compound	symmetry	case	theory	result
YSc2N3	Immm	-	r2SCAN	εs 99.7
MoMg3N3	Cmcm	at a temperature of 300 K	r2SCAN	single-grain lattice thermal conductivity κl (a axis, 100 nm grain) 5.7 W/(m K); b-axis κph within one 100 nm crystallite 4.9 W/(m K); lattice thermal conductivity along the c axis within a single 100 nm grain 6.0 W/(m K)